{"formula": "orthorhombic intermetallic Ni5AgAu2In16", "sg": "#23", "xc": "HSE06", "calculated band gap Eg [eV]": 0.00}